Formula  Space group  Functional  Transverse speed of sound in a polycrystal [km/s]  Elastic Debye temperature [K]
TaV2C3  P-6m2, hexagonal  DFT-PBEsol  3.875  601.0
ScMoN3  Pmc21, orthorhombic  DFT-PBEsol  3.547  522.6
Ag4TiTe2S2  C2, monoclinic  PET-OMat-S (machine-learned potential)  1.595  179.7
ordered Ba3Mg0.5Zn0.5O4  R32, rhombohedral  DFT-PBEsol  2.366  299.6
Sn5Ge4Si3  Cm, monoclinic  DFT-PBEsol  2.427  269.4
CdZn2Se2S  Cc  PET-MAD-S 1.6 (machine-learned potential)  2.207  257.0
BaCrNiAs2  I-4m2, tetragonal  DFT-PBEsol  2.514  307.3
SrCa2Zr3N6  C2/m, monoclinic  PET-OMat-S (machine-learned potential)  4.643  635.6
Zn6Se2TeS3  P1, triclinic  SevenNet-0+D3(BJ) (machine-learned potential)  2.045  245.0
Gd2AsO2  I4/mmm  DFT-HSE06  1.948  244.3
CSi5  Imm2  DFT-r2SCAN  5.851  758.5
ReRh2  Immm, orthorhombic  DFT-HSE06  3.558  492.0